- VCrCo2Si2 in P21/m, (101) surface: DFT-r2SCAN surface formation energy 2.40 J m-2
- cubic Mo$_2$N in No. 227, (311) facet: DFT-r2SCAN surface formation energy 2.59 J m-2
- tetragonal NiCo$_4$ in No. 87, (120) facet: DFT-r2SCAN surface formation energy 2.60 J m-2
- cubic Laves phase Ni$_2$Zr, (110) facet, ISPIN = 1: DFT-r2SCAN surface formation energy 2.23 J m-2
- monoclinic Sr$_5$BaO$_6$ in No. 12, (10$\bar{1}$) facet: DFT-r2SCAN surface formation energy 0.56 J m-2
- L10 GaMn, (100) facet: DFT-r2SCAN surface formation energy 1.51 J m-2
- monoclinic OsTiBiO$_6$ in No. 4, (101) facet: DFT-r2SCAN surface formation energy 0.95 J m-2
- TcTe2O6 in Pmmn, (100) surface: DFT-r2SCAN surface formation energy 0.23 J m-2
- tetragonal Ni$_4$ScSi$_2$ in No. 136, (211) facet, ISPIN = 1: DFT-r2SCAN surface formation energy 1.97 J m-2
- Mg3Sb2 in P42/nmc, (100) surface: DFT-r2SCAN surface formation energy 0.48 J m-2
- orthorhombic PdMn$_6$Ta in No. 38, (120) facet: DFT-r2SCAN surface formation energy 1.87 J m-2
- orthorhombic BeNiW in No. 62, (011) facet, ISPIN = 1: DFT-r2SCAN surface formation energy 3.54 J m-2
- tetragonal In$_2$CdGeAs$_4$ in No. 121, (102) facet: r2SCAN+rVV10 surface formation energy 0.70 J m-2
- rhombohedral RuScNi$_2$Ba$_4$O$_{12}$ in No. 160, (10$\bar{1}$4) facet: r2SCAN+U (remark: may be polar) surface formation energy 1.17 J m-2
- SrPb(SeO4)2 in I-4, (001) surface: DFT-r2SCAN surface formation energy 0.41 J m-2
- scheelite-type ScVO4 in I41/a, (001) surface: DFT-r2SCAN surface formation energy 0.70 J m-2
- cotunnite HfO2 in Pnma, (001) surface: DFT-r2SCAN surface formation energy 1.21 J m-2
- rhombohedral Ti$_2$C$_3$N$_6$ in No. 167, (10$\bar{1}$1) facet: DFT-r2SCAN surface formation energy 0.62 J m-2
- hexagonal SnTi$_2$ in No. 194, (10$\bar{1}$2) facet: DFT-r2SCAN surface formation energy 1.64 J m-2
- Co15Ni2Pd in P-31m, (2-1-12) surface: DFT-r2SCAN surface formation energy 2.18 J m-2
- BiInO3 in Pna21, (001) surface: DFT-r2SCAN (remark: may be polar) surface formation energy 0.90 J m-2
- cubic Ca$_4$LiB$_3$N$_6$ in No. 229, (110) facet: DFT-r2SCAN surface formation energy 1.37 J m-2
- Li4Be3O5 in Imm2, (100) surface: DFT-r2SCAN surface formation energy 1.18 J m-2
- hexagonal Cd$_3$Sb$_2$S in No. 187, (10$\bar{1}$1) facet: r2SCAN+rVV10 surface formation energy 0.39 J m-2